Simulation summary

rev-vdW-DF2 predicts that NbW2MoTe8 (Pmm2) (remark: doubtful) has a density of states within about 0.4 eV of the Fermi level of 0.309 states/eV per atom.

WC gives Pt3Pd4NiSi8 (Pm) (+3% uniaxial strain along [100], other dimensions held) a density of states within about 0.4 eV of the Fermi level of 0.260 states/eV per atom.

PBE predicts that ordered Sn0.5Ge0.5Bi2Te4 (C2/m, #12) (-1.5% biaxial strain in the (001) plane) has a density of states within about 0.4 eV of the Fermi level of 0.451 states/eV per atom.

PBE predicts that ordered Hf0.5Zr0.5N (P4/nmm, #129) (-1.2% biaxial strain in the (110) plane) has a density of states within about 0.4 eV of the Fermi level of 0.294 states/eV per atom.

PBE+rVV10L gives LiV2O4 (P2_1/m, #11) (-1.5% uniaxial strain along [001]) a density of states within about 0.4 eV of the Fermi level of 0.513 states/eV per atom, a spin polarisation near the Fermi level of 91.07 % and a largest spin moment on one atom of 1.383 μB.

LDA gives Zr2TiSnS8 (P2/m, #10) (-0.75% uniaxial strain along [100]) a density of states within about 0.4 eV of the Fermi level of 0.151 states/eV per atom, an energy relative to the unstrained cell of 0.421 meV/atom and a uniaxial stress, positive in tension of -0.981 GPa.

PBE predicts that Fe2OF3 (Cmcm, #63) (+0.5% biaxial strain in the (001) plane) (remark: not the ground state; doubtful) has a density of states within about 0.4 eV of the Fermi level of 0.681 states/eV per atom and a spin polarisation near the Fermi level of -82.85 %.

rev-vdW-DF2 predicts that SnPd4Te5Se5 (P3m1, #156) has a density of states within about 0.4 eV of the Fermi level of 0.494 states/eV per atom.

AM05 gives Fe5B2Si (I4/mcm, #140) (-2.4% biaxial strain in the (001) plane) a density of states within about 0.4 eV of the Fermi level of 0.853 states/eV per atom, a spin polarisation near the Fermi level of -41.36 % and a largest spin moment on one atom of 1.906 μB.

LAK gives Co4NiSi10 (Immm, #71) (+5.4% shear strain between [100] and [001]) a density of states within about 0.4 eV of the Fermi level of 0.262 states/eV per atom.

PBE gives Si2CGe (P3m1) (-0.75% uniaxial strain along [0001]) a density of states within about 0.4 eV of the Fermi level of 0.176 states/eV per atom, an energy relative to the unstrained cell of 0.453 meV/atom and a uniaxial stress, positive in tension of -1.385 GPa.

PBE predicts that CrVO4-type PVO4 (Cmcm, #63) (no spin) (remark: doubtful) has a density of states within about 0.4 eV of the Fermi level of 0.628 states/eV per atom.

PW91 predicts that Rh has a density of states within about 0.4 eV of the Fermi level of 1.472 states/eV per atom.

LDA gives Sn (Fmmm) a density of states within about 0.4 eV of the Fermi level of 0.547 states/eV per atom.

r2SCAN predicts that TaNb2Mo3Co7 (R3m) has a density of states within about 0.4 eV of the Fermi level of 0.998 states/eV per atom, a spin polarisation near the Fermi level of -20.83 % and a largest spin moment on one atom of 1.913 μB.

LDA gives Nb2WTiO8 (Pm) a density of states within about 0.4 eV of the Fermi level of 0.487 states/eV per atom.

RPBE predicts that Fe2CoNi (P4mm) has a density of states within about 0.4 eV of the Fermi level of 1.002 states/eV per atom, a spin polarisation near the Fermi level of -68.85 % and a largest spin moment on one atom of 2.767 μB.

rev-vdW-DF2 predicts that W2SnMoSe4Te4 (Cm, #8) (+1% biaxial strain in the (100) plane) has a density of states within about 0.4 eV of the Fermi level of 0.246 states/eV per atom, an energy relative to the unstrained cell of 1.940 meV/atom and a mean in-plane stress, positive in tension of 1.290 GPa.

PBE gives α-Ti3C2Al a density of states within about 0.4 eV of the Fermi level of 0.319 states/eV per atom.

LDA predicts that KCo2In9 (P6/mmm, #191) has a density of states within about 0.4 eV of the Fermi level of 0.326 states/eV per atom.

LDA gives Pb6C5Ge (P3m1, #156) a density of states within about 0.4 eV of the Fermi level of 0.227 states/eV per atom.

r2SCAN predicts that Hf5TaN6 (P2/m, #10) has a density of states within about 0.4 eV of the Fermi level of 0.294 states/eV per atom.

PW91 predicts that RhCo (P6_3/mmc, #194) has a density of states within about 0.4 eV of the Fermi level of 1.359 states/eV per atom, a spin polarisation near the Fermi level of -19.00 % and a largest spin moment on one atom of 1.792 μB.

r2SCAN predicts that Nb5MoC3B3 (P3m1, #156) has a density of states within about 0.4 eV of the Fermi level of 0.417 states/eV per atom.